Simulation summary

Q: What does HSE06 on r²SCAN+rVV10 geometries give for a free-standing (010) slab of polar orthorhombic (Pca21) Hf0.5Zr0.5O2 with 6 cation layers (unpassivated surfaces, -1.5% equibiaxial strain, polar direction c, Hf and Zr ordered in alternate layers) (remark: not checked against measurements; the k-mesh can miss a band edge)?
A: The bulk-referenced electron affinity (average of the two surfaces) is 2.60 eV.

Q: What does HSE06 on r²SCAN+rVV10 geometries give for a free-standing (001) slab of tetragonal (P42/nmc) ZrO2 with 6 cation layers (indices referred to a 3.6 × 3.6 × 5.2 Å cell, 1 × (2 N substituting for 3 O) per 26 Å² surface cell on each side) (remark: not checked against measurements; it may have no barrier to the lower form; only metastable; the k-mesh can miss a band edge)?
A: The bulk-referenced electron affinity (average of the two surfaces) is 0.99 eV.

Task: estimate the one-shot HSE06 on r²SCAN+rVV10 orbitals and geometries result for a free-standing (011) film of 8 cation layers cut from monoclinic (P21/c) HfO2 (with 3 × (O replaced by NH) on each face per 37 Å² cell) (remark: not checked against measurements; sensitive to the arrangement of H; the k-mesh can miss a band edge).
Answer: bulk-referenced electron affinity (average of the two surfaces) 0.59 eV